First-principles data

[HSE06 on r²SCAN geometries] low-density amorphous InGaZnO₄ (4.75 g/cm³), O atom (bonded to 1 In, 1 Ga and 1 Zn; 2.81 Å from the defect) at an O vacancy holding one H (charge -1; as H on metal; the missing O was bonded to 2 In and 1 Ga; nearest metals Ga at 1.7 Å, In at 2.6 Å, Ga at 3.2 Å, Zn at 3.3 Å and In at 3.5 Å) (remark: such values missed their lab check; a learned potential made the glass; it may ionize in a larger cell; metals trap two of the electrons, and in HSE06 such forms are almost never as stable as charge +1): quadrupole coupling C_Q of ¹⁷O = 5.58 MHz
[HSE06 on r²SCAN geometries] amorphous 1:3:6 indium-gallium-zinc oxide, O atom (bonded to 1 Ga and 2 Zn; 2.67 Å from the defect) at interstitial H (charge -1; as H on metal; nearest metals Zn at 1.6 Å, Ga at 2.4 Å, Zn at 2.8 Å, Zn at 2.9 Å and Zn at 3.0 Å) (remark: such values missed their lab check; a learned potential made the glass; usually not the lowest form at this charge): quadrupole coupling C_Q of ¹⁷O = 4.49 MHz
[LAK on r²SCAN geometries] amorphous In-Ga-Zn oxide (In:Ga:Zn = 5:1:3), O atom (bonded to 4 In; 3.78 Å from the defect) at an O vacancy (charge 0; the missing O was bonded to 3 In and 1 Zn; nearest metals In at 1.7 Å, In at 1.8 Å, In at 2.7 Å, Zn at 2.7 Å and In at 3.6 Å) (remark: such values missed their lab check; a learned potential made the glass): quadrupole coupling C_Q of ¹⁷O = 3.94 MHz